1. ordered Ta₀.₅Nb₀.₅FeB (space group Amm2), neutral Nb vacancy defect (VNb), 30-atom simulation cell: HISS DOS near EF (about ±0.4 eV) 0.211 states/eV per atom, degree of spin polarisation around EF -10.99 %, net spin magnetic moment per cell 25.67 μB, maximum atom-resolved spin moment 3.129 μB
2. MnCuIn2 (space group P4/mmm): HSE06 (remark: doubtful: it relaxed to a cell whose proportions differ from the given one's by over 8%) DOS near EF (about ±0.4 eV) 0.358 states/eV per atom, degree of spin polarisation around EF -18.01 %, Hill shear modulus 12.87 GPa, Hill-averaged Young's modulus 36.06 GPa, C11 100.6 GPa, C12 50.09 GPa
3. CoPtO3 (space group Cmmm): vdW-DF DOS near EF (about ±0.4 eV) 0.491 states/eV per atom, degree of spin polarisation around EF -65.93 %, maximum atom-resolved spin moment 2.543 μB
4. CaMgAl₄ (space group F4̄3m), Y substitutional on Ca (YCa), 1-in-8 replacement: HSE06 (remark: doubtful) DOS near EF (about ±0.4 eV) 0.462 states/eV per atom
5. PtNi7Ge8 (space group Cm), Co substituting for Ni (site 4 of 5), 1 in 14: PBEsol DOS near EF (about ±0.4 eV) 0.316 states/eV per atom
6. Fe₂Co₅Si (space group Pbam): HSE06 DOS near EF (about ±0.4 eV) 0.304 states/eV per atom, degree of spin polarisation around EF -29.39 %, maximum atom-resolved spin moment 3.238 μB
7. Nb3Se4 (space group P63/m), Rh substituting for Nb, 1 in 12: GFN1-xTB (tight binding) DOS near EF (about ±0.4 eV) 0.871 states/eV per atom
8. Ge₆Si₅C (space group Pm), P substitutional on Ge (PGe) (site 2 of 6), 1-in-12 replacement: GFN1-xTB (tight binding) DOS near EF (about ±0.4 eV) 0.164 states/eV per atom